First-principles data

According to optPBE-vdW, the (010) surface of CuAsTe3 (Cmc21) (9.3 Å film) (remark: doubtful) has a work function of 4.53 eV.